{"compound": "Be8CoIrAl2", "space_group": "P-4m2, no. 115", "system": "P = 3 GPa", "method": "HSE06", "theoretical Eg [eV]": 0.70}
{"compound": "Ir4Rh4Zn4Al3Ga", "space_group": "P-42m, no. 111", "method": "optPBE-vdW", "theoretical Eg [eV]": 0.00}
{"compound": "Fe4PdPtB4", "space_group": "P4/m, no. 83", "system": "FM state", "method": "HISS", "theoretical Eg [eV]": 0.00}
{"compound": "LuZnPO", "space_group": "R-3m, no. 166", "system": "under uniaxial strain of +2.4% in the [0001] direction, other dimensions fixed", "method": "r2SCAN", "theoretical Eg [eV]": 1.16}